Computed values

crystal	symmetry	measured	theory	remark	magnetization M [μ_B/atom]
CuBe18BSe20	P2	-	HSE06	-	0.00
Cs3As7	Cmc2_1	-	r2SCAN	-	0.00
MoFeSi	F-43m	-	r2SCAN+rVV10	-	0.00
Ra2TiO4	P2_1/c	-	r2SCAN	-	0.00
Si3N4	P-6	-	r2SCAN	-	0.00
BaLaY3Si3O13	P-3	-	r2SCAN	-	0.00
Sr2Pb	P6_3/mmc	-	r2SCAN	-	0.00
Ag2Cr3Hf4Si3O24	P1	-	r2SCAN	-	0.00
Ba2GaN2	I4/mmm	-	optB86b-vdW	-	0.00
Li2Ti3Pt2CuAl3	Imm2	-	B3LYP	-	0.00
Rb4NaEr2(SeO3)F9	R3m	-	r2SCAN+rVV10	4f moments left out	0.00
Sr2TeF2	I4/mmm	-	r2SCAN	-	0.00
TaMo2S6	Cmcm	-	r2SCAN	-	0.00
Sc2O2Se	P-3m1	-	r2SCAN+rVV10	-	0.00
CsBaVO4	Pnma	-	r2SCAN	-	0.00
Al2O3	Pnnm	-	r2SCAN	-	0.00
Ti3Ta4W12Ru4Os4Sn3	Amm2	-	r2SCAN	-	0.00
ThMnFe3P12	R-3	-	r2SCAN	the magnetic order is undecided	0.06
BaCu3AuTe2	P2_1/m	-	r2SCAN	-	0.00
CoCrB2O6	C2/c	-	r2SCAN+U	the magnetic order is undecided	0.30
GaAl4As5	P3m1	-	r2SCAN+rVV10	-	0.00
CdGa2GeAs4	P222_1	-	r2SCAN+rVV10	-	0.00
Fe8NiPd3	P4/mmm	-	r2SCAN	-	2.12
Ba3SnSe4Cl2	Cmc2_1	-	r2SCAN	-	0.00
B3 ZnO	-	ZnO (P63mc): saturation moment per atom = 0.0045 μB (298 K, defect-induced, 480 nm sputtered oxygen-tuned film; thicker films diamagnetic, SQUID magnetometry)	r2SCAN	-	0.00
PdPo7O16	P-1	-	r2SCAN	-	0.00
Mg2RuB6	Pbam	-	r2SCAN+rVV10	-	0.00
AuCl	P4_2/ncm	-	r2SCAN	-	0.00
BaAu2S2	I4_1/amd	-	r2SCAN+rVV10	-	0.00
Sr8Zr2Ta19Fe14Co7Sn5Sb16S8	Imm2	-	r2SCAN	-	0.00
HfZrO	P2_1/c	-	r2SCAN	-	0.00
BeSiS3	C222_1	-	rev-vdW-DF2	-	0.00